Simulation summary

| compound | symmetry | system | theory | electron affinity (EA) [eV] | measured |
|---|---|---|---|---|---|
| CuPt-ordered InGaP2 | R3m | (11-20) surface, 6.0 Å film | PBE+D3(BJ) | 4.71 | - |
| SiO2 | - | (100) slab, thickness ≈ 10 Å | revPBE | 3.71 | - |
| zinc-blende AlN (110) surface | - | 6.2 Å thin film | LAK | 2.93 | AlN (wurtzite, P63mc): electron affinity 1.9 eV (298 K) |
| ordered Ga0.8Al0.2Sb (100) surface | Imm2 | 6.5 Å thin film | HSE06 | 4.47 | - |
| monoclinic KO3Cl (010) surface | - | 8.4 Å thin film | PBEsol | 1.59 | - |
| PbCaO2 (100) surface | Pmma | 4.9 Å thin film | LAK | 1.35 | - |
| delafossite CuGaO2 (11-20) surface | - | 4.5 Å thin film | optB88-vdW | 4.42 | - |
| MgCl2 | Pmma | atomically thin sheet, 3L | TPSS | 2.87 | - |